formula & space group & theory & result \\
\hline
RbBiCrCl$_{6}$ & C2 & r²SCAN+U+rVV10 shifted to the HSE06 gap & zero-frequency electronic refractive index 1.76; electronic contribution to the dielectric constant 3.10; real part of the complex refractive index at 589 nm 1.80; birefringence Δn at long wavelengths 0.050; refractive-index anisotropy at 589 nm 0.058; V$_{d}$ 29 \\
Cs$_{3}$RbMg$_{2}$Pb$_{2}$ & Pm & r²SCAN shifted to the HSE06 gap + spin-orbit coupling & zero-frequency electronic refractive index 3.50; electronic contribution to the dielectric constant 12.2; real part of the complex refractive index at 589 nm 2.63; birefringence Δn at long wavelengths 0.673; refractive-index anisotropy at 589 nm 0.600; direct-transition absorption onset at α = 1 × 10⁴ cm⁻¹ 0.57 eV \\
Cu$_{2}$SiTe$_{3}$ & Fdd2 & r²SCAN+rVV10 shifted to the HSE06 gap & zero-frequency electronic refractive index 3.55; electronic contribution to the dielectric constant 12.6; real part of the complex refractive index at 589 nm 3.45; birefringence Δn at long wavelengths 0.094; refractive-index anisotropy at 589 nm 0.272; direct-transition absorption onset at α = 1 × 10⁴ cm⁻¹ 0.95 eV \\
Cs$_{3}$Ca$_{2}$Br$_{3}$Cl$_{4}$ & Immm & r²SCAN+rVV10 shifted to the HSE06 gap & zero-frequency electronic refractive index 1.66; electronic contribution to the dielectric constant 2.77; real part of the complex refractive index at 589 nm 1.69; birefringence Δn at long wavelengths 0.011; refractive-index anisotropy at 589 nm 0.012; V$_{d}$ 41 \\
C$_{18}$H$_{14}$ClNO$_{4}$ & P$\bar{1}$ & r²SCAN+rVV10 shifted to the HSE06 gap & zero-frequency electronic refractive index 1.76; electronic contribution to the dielectric constant 3.10; real part of the complex refractive index at 589 nm 1.80; birefringence Δn at long wavelengths 0.222; refractive-index anisotropy at 589 nm 0.247; V$_{d}$ 26 \\
DyYCu2O2Se2 & P4mm & r²SCAN shifted to the HSE06 gap & zero-frequency electronic refractive index 2.58; electronic contribution to the dielectric constant 6.67; real part of the complex refractive index at 589 nm 2.76; birefringence Δn at long wavelengths 0.086; refractive-index anisotropy at 589 nm 0.141; direct-transition absorption onset at α = 1 × 10⁴ cm⁻¹ 2.46 eV \\
TlAuCl2 & R-3m & r²SCAN shifted to the HSE06 gap + spin-orbit coupling & zero-frequency electronic refractive index 2.05; electronic contribution to the dielectric constant 4.20; real part of the complex refractive index at 589 nm 2.14; birefringence Δn at long wavelengths 0.277; refractive-index anisotropy at 589 nm 0.299; V$_{d}$ 14 \\
C$_{9}$H$_{11}$CdCl$_{2}$NO$_{6}$ & P$\bar{1}$ & r²SCAN+rVV10 shifted to the HSE06 gap & zero-frequency electronic refractive index 1.72; electronic contribution to the dielectric constant 2.95; real part of the complex refractive index at 589 nm 1.76; birefringence Δn at long wavelengths 0.273; refractive-index anisotropy at 589 nm 0.305; V$_{d}$ 27 \\